First-principles data

Q: What does DD-r2SCANH with spin-orbit coupling give for RbNaBeF4 in P3?
A: The E_g^dir − E_g (DD-r2SCANH) is 0.04 eV.

Q: What does r²SCAN give for cooperite (platinum(II) sulfide) (NSP calculation)?
A: The modulus of rigidity (G) is 36 GPa and the modulus of elasticity in tension is 99 GPa.

Q: What does r²SCAN give for ZnOsS3 in Pmc21?
A: The net magnetic moment μ is 0.00 Bohr magnetons per atom.

Task: estimate the r²SCAN result for Sr2La7Fe2N9 in I4/mmm.
Answer: heat of formation -1.23 eV/atom